Computed values

Formula, Space group, Case, Functional, Result
Pd₃Cu₆Au, P2₁/m, -, r²SCAN, resistivity times mean free path along worst axis 12.6 ×10⁻¹⁶ Ω m²
MoRuP, P-62m, 99Ru nuclear gamma resonance (NGR) spectrum, r²SCAN, isomer shift against Ru metal (Ru) -0.30 mm/s
Cs₂MgZn₂S₄, C2/m, -, r2SCAN+rVV10, field gradient Vzz (Cs) -9.78 ×10²¹ V/m²; field gradient's asymmetry (Cs) 0.35; quadrupole coupling size (Cs) 0.811 MHz; highest NQR line (Cs) 0.172 MHz; field gradient Vzz (Mg) 2.50 ×10²¹ V/m²; field gradient's asymmetry (Mg) 0.16
SrScIn₂, P4/mmm, -, r²SCAN, formation energy -0.51 eV/atom
LuCd₂, P6/mmm, -, r²SCAN, wavelength (dip in reflectance) 500 nm; reflectance (dip in reflectance) 43 %
Y₆GeSe₅, C2/m, -, r²SCAN, elastic constant (C44) 65.0 GPa; elastic constant (C55) 64.7 GPa; elastic constant (C66) 47.5 GPa; elastic constant (C15) -23.3 GPa; elastic constant (C25) 23.5 GPa; elastic constant (C35) 0.6 GPa
CaYRh₂As₂, P-3m1, -, r²SCAN, resistivity times mean free path along worst axis 30.4 ×10⁻¹⁶ Ω m²
GdOsB₂, Pnma, -, r²SCAN, plasma frequency 2.22 eV; rms Fermi velocity 2.49 ×10⁵ m/s; resistivity times mean free path 27.1 ×10⁻¹⁶ Ω m²; lowest plasma frequency 1.88 eV; highest plasma frequency 2.45 eV; resistivity times mean free path along best axis 22.0 ×10⁻¹⁶ Ω m²
CsCl-type plutonium monoarsenide, -, -, r²SCAN, formation energy -1.17 eV/atom
La2MnFeO6, C2/m, -, r2SCAN+U, elastic constant (C11) 273 GPa; elastic constant (C12) 105 GPa; elastic constant (C13) 123 GPa; elastic constant (C22) 295 GPa; elastic constant (C23) 106 GPa; elastic constant (C33) 266 GPa
Sr2ZrSnO6, Fm-3m, -, r²SCAN, nearest neighbours (Sn–O) 2.04 Å; nearest neighbours (Zr–O) 2.07 Å; nearest neighbours (Sr–O) 2.90 Å
Ba₂Np₂O₇, Imma, -, r2SCAN shifted to the HSE06 gap, calculated onset above band gap 0.25 eV; onset of direct absorption at 10 per μm 3.06 eV; direct absorption at 589 nm 0.00 per μm; efficiency of an ideal solar cell 0.5 μm thick by direct absorption 7.7 %
C₁₀H₄I₂, P2₁/c, -, r2SCAN+rVV10, "electrons per atom (filled shells, C 2p) 3.1; electrons per atom (filled shells, H 1s) 0.7; band centre from the valence band top (filled shells, H 1s) -5.90 eV; electrons per atom (filled shells, I 5p) 4.8; band centre from the valence band top (filled shells, I 5p) -2.59 eV"
Ta₄Nb, I4/m, -, r²SCAN, states at the Fermi level per eV per atom of its element (Ta 5d) 1.10; states at the Fermi level per eV per atom of its element (Nb 4d) 1.08
Mg₂RuIn, Imm2, -, r²SCAN, interband ε2 (0.5 eV) 2.2; interband ε2 (0.75 eV) 2.8; interband ε2 (1 eV) 8.4; interband ε2 (1.25 eV) 17; interband ε2 (1.5 eV) 21; interband ε2 (2 eV) 17
La₈Co₄Ag, C2/m, -, r²SCAN, mean Bader basin volume (La) 32.2 Å³; mean Bader basin volume (Co) 23.5 Å³; mean Bader basin volume (Ag) 31.0 Å³